First-principles data

Crystal, Symmetry, System, Theory, Result
Ga2NAs, P3m1, +2.4% equibiaxial strain in (0001), MACE-MPA-0+D3(BJ) (machine-learned potential), E_strained − E_unstrained 7.850 meV atom⁻¹; ⟨σ∥⟩ (tension positive) 3.110 GPa
2H-Si0.5Ge0.5, -, -, r²SCAN, incompressibility 86 GPa